DFT results

O vacancy in the near-interface region of crystalline monoclinic HfO2(001) on amorphous SiO2, interface 2, depth 0.6 Å into a-SiO2, CN(Hf) = 1, CN(Si) = 1 by HISS (remark: one site in one model; shallow levels aren't counted) => thermodynamically stable charge state at E_F = E_VBM of monoclinic HfO2 2 e, stable charge state at E_F = E_CBM of monoclinic HfO2 -1 e
vanadium–cobalt neutral-atom pair in isolation, for the lowest-energy unrestricted determinant found by scalar-relativistic r²SCAN => net number of unpaired electrons at 0.2 Å 2, net number of unpaired electrons at 0.35 Å 0.00, net number of unpaired electrons at 0.4 Å 0.00, net number of unpaired electrons at 0.45 Å 2, net number of unpaired electrons at 0.5 Å 2, net number of unpaired electrons at 0.6 Å 2
Pd13 Tl9 [No. 164], geometry optimized at the r²SCAN level by r²SCAN + SOC + Boltzmann transport with a constant mean free path (remark: the same calculation in r2SCAN missed its lab check) => n_H(295 K) from the magnitude of the mean Hall coefficient 2.97 ×10²² cm⁻³, Hall mobility μ_H at 295 K per nanometer of mean free path 0.783 cm² V⁻¹ s⁻¹
Sc(SiH3)Cl + Cl⁺ + 2e⁻ channel in the electron ionization of gas-phase Sc(SiH3)Cl2 by PBE0-D3(BJ)//ωB97X-D3(BJ) (remark: not checked against measurements) => minimum energy thermochemically required for the reaction at 0 K 18.17 eV
a-In-Zn-O (In:Zn = 1:2) containing an H_i defect, S7 (156-atom structural model) by HSE06 (relaxed in HSE06) (remark: a learned potential made the glass; not checked against measurements; the RPA puts such levels lower in energy; corrected for the glass's own relaxation) => level depth E_C − ε(+1/-1) with each charge at its own most stable site (charge -1 limited to the hydride form) -1.00 eV, thermodynamic (+1/-1) level measured downwards from the conduction band minimum, with the site optimized separately for each charge state -0.63 eV
clean (001) surface of C54-TiSi2, reaction [C4H9S]* + Ru(tmm)(CO)3 → [C4H9S]Ru(tmm)(CO)2* + CO (Ru(tmm)(CO)3 = tricarbonyl(trimethylenemethane)ruthenium) at a full inhibitor layer of butanethiol (bound by BuSH → C4H9S* + H*; 5.1 per nm²), less one molecule per cell,, supercell area 1.57 nm², p_gas = 10 Pa by transition-state theory on optB88-vdW//r²SCAN+rVV10 (remark: not checked against measurements; a higher saddle may lie on the way; an unconfirmed saddle; other bonds change too; the slab has a lower form; with estimated vibrations) => log10 of net reaction events per site per second at 150 °C, disregarding competing reactions -15.3, log10 of net reaction events per site per second at 250 °C, disregarding competing reactions -12.8, log10 of net reaction events per site per second at 350 °C, disregarding competing reactions -11.1
pyrrole adsorbed on a free monolayer of MoS2, coverage 0.72 per nm², intact by RPBE-D3//r²SCAN+rVV10 (remark: not checked against measurements) => adsorption energy, negative when adsorption is favourable -0.49 eV
gas-phase reaction Al(CH3CH(CH2)CH3)2(CH2CHCH2) → Al(CH3CH(CH2)CH3)2 + CH2CHCH2 by ωB97M(2)//PBE0-D3(BJ) (remark: not checked against measurements) => Δ_rH(298 K) 292.3 kJ/mol